Calculated properties

Q: What does r2SCAN+D3(BJ) give for monoclinic Sc$_{4}$O$_{4}$IBr$_{3}$ in Cm, #8 (remark: doubtful: the cell and its end members may not have kept one structure)?
A: The formation energy referenced to the C2/m phases of ScOI and ScOBr is 8.895 meV/atom.